Computed values

Crystal  Space group  Case  Method  Remark  Result
bare Ru(0001) surface  -  surface Ru atom (bonded to 9 Ru, and to Ti of the adsorbate; level with the adsorbate-free surface's top heavy atom) beside intact adsorbed TiI4, coverage 0.99 per nm²  PBEsol ΔSCF on r2SCAN+rVV10 geometries  its lab check passed, but had no case like this; partly dissociated, with a bond stretched by over 18%; at best metastable, as a reacted form is lower  BE(Ru 3d5/2) relative to the Fermi edge with single-line experimental calibration 279.64 eV; Ru 3d5/2 core-level shift with respect to the substrate line -0.35 eV
InGaZnO4 (amorphous)  -  O atom (of a hydroxyl; neighbours In at 2.15 Å (which has 5 O), In at 2.20 Å (6 O); H at 0.983 Å; 0.98 Å from the defect) at an O vacancy holding two H (charge 0; as one H on metal and a hydroxyl; the missing O was bonded to 3 In; nearest metals In at 2.0 Å, In at 2.2 Å, In at 2.3 Å, Zn at 3.0 Å and In at 3.2 Å)  r2SCAN ΔSCF  a learned potential made the glass; includes a lasting rearrangement of the glass  oxygen 1s core-level binding energy minus its mean value in the film without defects 0.85 eV
Al on Si's site near the interface of SiO2 on the polar faces of 4H-SiC  -  1.3 Å into the amorphous SiO2 from interface 2, the C face, (000-1), of 4H-SiC against SiO2, at a site bonded to 1 C + 3 O  r²SCAN  one site in one model; shallow levels aren't counted  stable charge state q at EF = EV (4H-SiC) 0.00 e; stable charge state for EF at the 4H-SiC conduction band minimum -1 e
Cl adatom on Si-terminated tetragonal WSi2(112) at an initial O coverage of 2.4 nm⁻²  -  1.24 nm² cell  rev-vdW-DF2  the surface itself rearranges; the layer has a lower arrangement that the search missed  net charge of the adsorbed species by Bader analysis -0.75 e; ΔWF on adsorption 0.25 eV; wavenumber of the stiffest harmonic adsorbate mode 321 cm^-1
amorphous phase of In-Ga-Zn-O with 2:1:3 cation stoichiometry  -  O atom (bonded to 1 In, 1 Ga and 2 Zn at 1.91 to 2.21 Å), defect-free, quenched sample 3  r²SCAN  such values missed their lab check; a learned potential made the glass  C_Q (e²qQ/h) of ¹⁷O 5.03 MHz; EFG tensor asymmetry 0.77
reaction Ni(iPr-amd)2* → Ni(CH3CH(CH3)NC(CH2)NCH(CH3)CH3)(iPr-amd)* + H* on Ni/Si-terminated NiSi(111) precovered with 3.9 I per nm²  -  1.54 nm² cell, iPr-amd: N,N'-diisopropylacetamidinate  r2SCAN+rVV10//rev-vdW-DF2  the same calculation in rev-vdW-DF2 missed its lab check on clean surfaces' barriers; the barrier may be too high, as the path starts above the reactants' lowest state; it binds differently on the clean surface  ΔEa,app (covered − clean), with gas-phase reference states 2.92 eV
C-type yttrium(III) oxide  -  zinc substituting for yttrium, charge -2, spin 1/2, on the Y site with 6 O at a mean 2.28 Å, about C1 symmetry, nucleus: Y with 6 O at 2.25 to 2.35 Å, 3.17 Å from the atom with the most spin  PBEsol on HSE06 geometries  this charge is never the stable one; the isotropic part lacks core polarization  isotropic HFCC of ⁸⁹Y -21.5 MHz; Y-89 axial HFCC b (A∥ = a_iso + 2b) -1.97 MHz
single adsorbed cobalt atom on (110)-oriented copper strained 3% in biaxial tension  -  -  RPBE  not checked against measurements; the adatom is metastable, as it's lower once it enters or rearranges the surface  Ed (hopping, easiest direction) 0.280 eV; adatom migration barrier for hopping in the second most favourable direction 1.235 eV; energy barrier for the exchange mechanism with a surface atom 0.307 eV
hafnium zirconate  #7  pair made of a missing oxygen atom and a missing oxygen atom, on the O site with 2 Hf + 1 Zr neighbours at a mean 2.11 Å and the O site with 2 Hf + 2 Zr neighbours at a mean 2.19 Å, net spin 1 μB at charge +3 and 0 μB at charge +2, in a metastable form at charge +3  HISS  one charge is never the lowest (negative U); the pair isn't bound at some charges; such values missed their lab check  vertical emission energy for recombination of a conduction band electron with the defect in charge state +3 1.26 eV; vertical excitation energy from the defect level to the CBM, initial charge state +2 3.37 eV
reaction Hf(MeCp)2(NH)* → Hf(MeCp)2N* + H* on Hf/N-terminated HfN(100)  -  -  optB88-vdW//rev-vdW-DF2  the same calculation in rev-vdW-DF2 missed its lab check; an adsorbate's ring lies on the surface, and has nearly left its metal  forward barrier Ea,fwd, referenced to the adsorbed reactant 1.76 eV
HfO2 (Pca2₁) doped with Sn at 6.25% of the cation sublattice  -  (111) film at +2% biaxial strain, one quasi-random Hf30Sn2O64 cell, uniform polarization reversal through the tetragonal structure  r2SCAN+rVV10  the tetragonal structure is distorted  mean anion displacement relative to the cations 0.508 Å; path-averaged effective charge of an anion -1.92 e
Al2O3 on gallium-terminated (001) GaAs  -  Ga dangling bond (backed by two As and one O) (charge 0; spin moment 1 μB; 0.5 Å into the GaAs from the interface; nearest its centre are Ga at 0.0 Å, O at 1.9 Å and As at 2.5 Å) in a stack  PBEsol on HSE06 geometries  atoms' shifts narrowly missed their lab check; one small model of the interface  change in initial-state O 1s binding energy caused by the defect at one atom 4.0 Å from its centre 0.02 eV; change in initial-state Ga 2p binding energy caused by the defect at one atom 4.0 Å from its centre 0.01 eV
the reaction CH3OH* → CH3* + OH* on Ir(211) precovered with 1.6 (Cp) per nm²  -  1.82 nm² cell  r2SCAN+rVV10//rev-vdW-DF2  not checked against measurements  ΔE_rxn (species adsorbed separately) -1.28 eV
amorphous phase of In-Ga-Zn-O with 3:1:2 cation stoichiometry  -  O atom (bonded to 1 In, 1 Ga and 2 Zn; 3.76 Å from the defect) at interstitial H (charge -1; as a hydroxyl; nearest metals In at 2.5 Å, In at 2.6 Å, Zn at 2.6 Å, Zn at 2.7 Å and Zn at 2.7 Å)  LAK on r2SCAN geometries  such values missed their lab check; a learned potential made the glass; metals trap two of the electrons, and in HSE06 such forms are almost never as stable as charge +1; includes a lasting rearrangement of the glass  C_Q (e²qQ/h) of ¹⁷O -3.81 MHz
Y at the Σ13 (431) symmetric tilt grain boundary about [-111] in bcc Mo  -  one solute atom per 1.01 nm²  r²SCAN  not checked against measurements  surface segregation energy from a substitutional site in bulk Mo, solute at its most stable site on either fracture surface (negative if bound) -3.21 eV
hydroxylated α-Al2O3(0001) surface with 15.3 bridging OH groups per nm²  -  surface O atom (bonded to 2 Al, and to Si of the adsorbate; level with the adsorbate-free surface's top heavy atom; one of 2 alike) beside the adsorbed product of the step O-H* + O-SiHCl2* → (O)2SiHCl* + HCl (earlier: SiHCl3 binds at O-H and loses Cl as HCl), coverage 0.73 per nm²  PBEsol ΔSCF on r2SCAN+rVV10 geometries  its lab check passed, but had no case like this; the product may have lower forms  O 1s core-level binding energy (CLBE, from the surface's pre-adsorption vacuum level, aligned to one measured peak) 535.19 eV; O 1s core-level shift with respect to the substrate line 0.84 eV